First-principles data

With HISS, we obtain for the (1 0 0) surface of TiCaN₂ in Pmmn (3.6 Å thick layer) (remark: doubtful: it includes the strain energy of another functional's geometry) a surface formation energy of 1.22 J m⁻². Calculations on Rb2Na2Mg3CdBi4 in Fmm2 with DFT-HSE06 yield a calculated bandgap of 0.47 eV. With DFT-r2SCAN, we obtain for ZnCa in Pm3̄m a cell volume per atom of 24.4 Å^3/atom. Calculations on a Br-for-Te substitution (site 2 of 3) in Pd₃PtTe₈ in C2/m (sublattice concentration 1/24) with DFT-PBEsol yield a substitution energy of 0.12 eV. With r2SCAN+rVV10+SOC, we obtain for a Ge-for-P substitution in AuPSe₄ in P1̄ (sublattice concentration 1/6) (remark: doubtful: it includes the strain energy of another functional's geometry) a substitution energy of 0.30 eV. With DFT-PBEsol, we obtain for a Pb-for-Si substitution (next to 4 Mn and 1 Si) in FeMnSi₄ in P4/mmm (sublattice concentration 1/36) a substitution energy of 3.21 eV. Calculations on SnBaS₃ in C2/m with DFT-HSE06 yield an average distance from Sn to its 4 nearest neighbors of 2.398 Å. With DFT-r2SCAN, we obtain for a neutral Zn vacancy in Hg3ZnS4 in P-43m (32-atom cell, from the pure elements) a defect formation enthalpy ΔHf of 3.99 eV. Calculations on Ga₄Mn₂MoTa₅C₄ in Cm (dopants far apart) with DFT-PBEsol yield a density of states N(E) averaged over approximately EF ± 0.4 eV of 0.489 states/eV per atom, a spin polarization P close to the Fermi level of -3.49 %, a net spin magnetisation per cell of 5.835 Bohr magnetons and a highest spin moment of any atom of 1.554 Bohr magnetons. Calculations on a N-for-O substitution in Fr₄OCl₂ in I4/mmm (sublattice concentration 1/5) with r2SCAN+D3(BJ) (remark: doubtful: the moment doesn't fit the electron count, so bands are partly filled on this k-mesh) yield a net spin magnetisation per cell of 1.25 Bohr magnetons and a highest spin moment of any atom of 1.163 Bohr magnetons. Calculations on the (110) surface of Cs2LuAgF6 in Fm-3m (9.7 Å film) with WC yield an E_vac − E_VBM of 5.81 eV. Calculations on a neutral Se vacancy (site 5 of 8) in ordered Hg₀.₁₂₅Zn₀.₈₇₅Se in Pm (32-site supercell) with evGW@r2SCAN yield a calculated largest energy gap near the Fermi level of 1.963 eV and a calculated HOMO-LUMO gap of 1.963 eV.